Li4OS in P-43m, no. 215 | DFT (PBE) | lowest Γ-point phonon frequency excluding acoustic modes (imaginary reported as negative) 63.11 cm-1
PbSi3C4 in Amm2, no. 38 | DFT (PBEsol) | lowest Γ-point phonon frequency excluding acoustic modes (imaginary reported as negative) 118.5 cm-1
PbFCl in P4/nmm, no. 129, constrained to the BaFCl lattice | DFT (r2SCAN) | lowest Γ-point phonon frequency excluding acoustic modes (imaginary reported as negative) -70.42 cm-1
TaMoO4 in P-421m | PET-OMat-S (machine-learned potential) (remark: doubtful: it relaxed to a cell whose proportions differ from the given one's by over 8%) | lowest Γ-point phonon frequency excluding acoustic modes (imaginary reported as negative) 125.8 cm-1
wurtzite HgS in P63mc, no. 186, -3.6% [11-20] uniaxial strain | DFT (PBE) | lowest Γ-point phonon frequency excluding acoustic modes (imaginary reported as negative) 24.07 cm-1
GaAlPSb in Pmm2, no. 25 | r2SCAN+rVV10 | lowest Γ-point phonon frequency excluding acoustic modes (imaginary reported as negative) 57.96 cm-1
zinc-blende ZnO, (111) in-plane biaxial strain of +2% | Tersoff (force field) | lowest Γ-point phonon frequency excluding acoustic modes (imaginary reported as negative) 633.4 cm-1
TaNb3N4 in Pm, no. 6 | PET-OMat-S (machine-learned potential) | lowest Γ-point phonon frequency excluding acoustic modes (imaginary reported as negative) 88.94 cm-1
calcite-type GaBO3 in R-3c, no. 167 | MACE-MPA-0 (machine-learned potential) | lowest Γ-point phonon frequency excluding acoustic modes (imaginary reported as negative) 199.2 cm-1
Sn2Zn2Se3Te in P4/mmm, no. 123 | DFT (LDA) | lowest Γ-point phonon frequency excluding acoustic modes (imaginary reported as negative) -73.91 cm-1
Pb2HfTiO6 in Pmm2, no. 25 | DFT (PBEsol) | lowest Γ-point phonon frequency excluding acoustic modes (imaginary reported as negative) -45.44 cm-1 | relative permittivity εr (electronic contribution, averaged over directions) 6.581 | direction-averaged n(0) 2.565
Pd2BiAs in P-6m2 | PET-OMAD-S (machine-learned potential) | lowest Γ-point phonon frequency excluding acoustic modes (imaginary reported as negative) 83.40 cm-1
Bi2Te3 in R-3m, no. 166 | GFN1-xTB (tight binding) | lowest Γ-point phonon frequency excluding acoustic modes (imaginary reported as negative) 46.05 cm-1
CdZn3STe3 in Pmm2, no. 25 | PET-MAD-S 1.6 (machine-learned potential) | lowest Γ-point phonon frequency excluding acoustic modes (imaginary reported as negative) 41.02 cm-1
PbAl2 in Immm | PET-MAD-S 1.6 (machine-learned potential) | lowest Γ-point phonon frequency excluding acoustic modes (imaginary reported as negative) 45.07 cm-1
SnGeS4 in Cmmm, no. 65 | MACE-MPA-0 (machine-learned potential) | lowest Γ-point phonon frequency excluding acoustic modes (imaginary reported as negative) -68.73 cm-1
GeSe, sheet, -2% biaxial strain in its plane | PET-OMat-S (machine-learned potential) (remark: doubtful: it relaxed to a cell whose proportions differ from the given one's by over 8%) | lowest Γ-point phonon frequency excluding acoustic modes (imaginary reported as negative) 70.33 cm-1
SnSiO4 in P2, no. 3 | rigid-ion Morse (force field) | lowest Γ-point phonon frequency excluding acoustic modes (imaginary reported as negative) 48.05 cm-1
MgZnO2 in R3m, no. 160, (0001) in-plane biaxial strain of +0.8% | DFT (PBEsol) | lowest Γ-point phonon frequency excluding acoustic modes (imaginary reported as negative) 77.45 cm-1 | relative permittivity εr (electronic contribution, averaged over directions) 3.935 | direction-averaged n(0) 1.984
SnC in P63mc, no. 186 | PET-OMat-S (machine-learned potential) | lowest Γ-point phonon frequency excluding acoustic modes (imaginary reported as negative) 78.81 cm-1
rhombohedral Sb in R-3m | DFT (LDA) | lowest Γ-point phonon frequency excluding acoustic modes (imaginary reported as negative) 91.87 cm-1
L12 TiPt3 in Pm-3m, +1.2% biaxial strain in the (001) plane | DFT (r2SCAN) | lowest Γ-point phonon frequency excluding acoustic modes (imaginary reported as negative) 91.90 cm-1
TaMo2W4Al in P4/mmm, no. 123 | MACE-MPA-0 (machine-learned potential) | lowest Γ-point phonon frequency excluding acoustic modes (imaginary reported as negative) 102.9 cm-1
SnGe3Si12 in Cm, no. 8 | PET-MAD-S 1.6 (machine-learned potential) | lowest Γ-point phonon frequency excluding acoustic modes (imaginary reported as negative) 67.65 cm-1
SnSi2Ge3 in I-4m2, +3% biaxial strain in the (001) plane | DFT (PBEsol) | lowest Γ-point phonon frequency excluding acoustic modes (imaginary reported as negative) 61.22 cm-1
In4Se3S in Pm-3m, no. 221, +3% [111] uniaxial strain | DFT (PBEsol) | lowest Γ-point phonon frequency excluding acoustic modes (imaginary reported as negative) 30.99 cm-1
NbSiC2 in P-4m2, no. 115 | PET-OMat-S (machine-learned potential) | lowest Γ-point phonon frequency excluding acoustic modes (imaginary reported as negative) 201.6 cm-1
PdPtMn2 in F-43m, no. 216 | MACE-MPA-0 (machine-learned potential) (remark: not the ground state) | lowest Γ-point phonon frequency excluding acoustic modes (imaginary reported as negative) 133.5 cm-1
cubic SrTiO3 in Pm-3m, no. 221, +1% [001] uniaxial strain | vdW-DF | lowest Γ-point phonon frequency excluding acoustic modes (imaginary reported as negative) -208.2 cm-1
NiO in P42/mmc, +1% uniaxial strain along [100] | DFT (LDA) | lowest Γ-point phonon frequency excluding acoustic modes (imaginary reported as negative) 223.5 cm-1
NaCsNbSe2 in P3m1 | PET-OMat-S (machine-learned potential) | lowest Γ-point phonon frequency excluding acoustic modes (imaginary reported as negative) 45.35 cm-1
2H-SiC in P63mc | EDIP (force field) | lowest Γ-point phonon frequency excluding acoustic modes (imaginary reported as negative) 304.3 cm-1